r2SCAN predicts that TcCoAl4 (space group F222, #22) has a formation energy of -0.47 eV atom⁻¹.
r2SCAN gives CuCd3 (space group P6_3/mmc, #194) a magnetic moment of 0.00 Bohr magnetons per atom.
PBEsol predicts that Al2O3: α-Al2O3 with 3 H added, in charge state +1, structure 0541cd has a ΔE vs. initial structure of -2.50 eV.
r2SCAN+rVV10 predicts that Pt7Rh2Te8 (space group R3m, #160) has a magnetic moment of 0.00 Bohr magnetons per atom.
PBEsol with the dimer method gives GaSb (Tl knock-on, strain +0.3%) an activation energy for return of 0.569 eV.
r2SCAN+rVV10 gives NbFeAs (space group Pnma, #62) a formation energy of -0.41 eV atom⁻¹.
HSE06, with the vacuum from r2SCAN+rVV10 predicts that the (110) facet of TlAlSe2 (space group I4/mcm, #140) has a HSE06 ionization potential of 4.56 eV and an electron affinity χ of the lowest-energy surface calculated with HSE06 of 3.70 eV.
r2SCAN+rVV10 predicts that Ca3NPo (space group Pm-3m, #221) (remark: the magnetic order is undecided) has a highest magnetic moment on any atom of 0.02 μ_B, a saturation magnetic polarisation Js of 0.02 T and an absolute value of the spin polarization at EF of 7 %.